At the PBEsol+SOC level, scandium digermanide (ScGe2) (space group Cmcm) (+3.6% [001] uniaxial strain) shows a near-Fermi-level density of states (DOS, window half-width ≈ 0.2 eV) of 0.396 states/eV per atom.
According to rSCAN, ordered NiGa0.5Al0.5 (space group Fm-3m) has a near-Fermi-level density of states (DOS, window half-width ≈ 0.2 eV) of 0.410 states/eV per atom and a mean magnitude of the group velocity on the Fermi surface of 7.395 10⁵ m/s.
At the r2SCAN+rVV10 level, Ni2Co3Pd (space group P-6m2) (-0.5% biaxial strain in the (11-20) plane) shows a near-Fermi-level density of states (DOS, window half-width ≈ 0.2 eV) of 0.920 states/eV per atom, a DOS spin polarization near EF of -69.82 %, a largest local magnetic moment (spin contribution) of 2.028 μ_B, a strain energy Es of 0.569 meV atom⁻¹ and a mean in-plane stress σ∥ (positive = tensile) of -1.685 GPa.
At the LDA level, CrB-type nickel monoboride shows a near-Fermi-level density of states (DOS, window half-width ≈ 0.2 eV) of 0.273 states/eV per atom and a mean magnitude of the group velocity on the Fermi surface of 4.646 10⁵ m/s.
According to rev-vdW-DF2, SrGa4 (space group I4/mmm) has a near-Fermi-level density of states (DOS, window half-width ≈ 0.2 eV) of 0.211 states/eV per atom.
At the r2SCAN+rVV10 level, NiAg2In (space group I4/mmm) shows a near-Fermi-level density of states (DOS, window half-width ≈ 0.2 eV) of 0.418 states/eV per atom.
According to LAK, Hf3CN2 (space group I4/mmm) has a near-Fermi-level density of states (DOS, window half-width ≈ 0.2 eV) of 0.220 states/eV per atom.
At the LDA level, SnZnS2 (space group R-3m) shows a near-Fermi-level density of states (DOS, window half-width ≈ 0.2 eV) of 0.108 states/eV per atom, a G_VRH of 28.24 GPa, a Young's modulus (Voigt–Reuss–Hill average) of 75.96 GPa, an elastic constant C11 of 113.3 GPa, an elastic constant C12 of 66.71 GPa and an elastic constant C13 of 64.29 GPa.
At the r2SCAN level, WNi6Zn (space group P4/mmm) ((001) in-plane biaxial strain of -1%) shows a near-Fermi-level density of states (DOS, window half-width ≈ 0.2 eV) of 0.241 states/eV per atom, a strain energy Es of 2.268 meV atom⁻¹ and a mean in-plane stress σ∥ (positive = tensile) of -3.282 GPa.
According to HISS+SOC, Ti2Mg (space group Cmcm) (constrained to the Ti2In lattice) has a near-Fermi-level density of states (DOS, window half-width ≈ 0.2 eV) of 0.588 states/eV per atom.
At the r2SCAN+rVV10 level, TaAu2 (space group I4/mmm) shows a near-Fermi-level density of states (DOS, window half-width ≈ 0.2 eV) of 0.607 states/eV per atom and a mean magnitude of the group velocity on the Fermi surface of 4.215 10⁵ m/s.
At the TM level, Ti3MoCN3 (space group Pmm2) shows a near-Fermi-level density of states (DOS, window half-width ≈ 0.2 eV) of 0.429 states/eV per atom.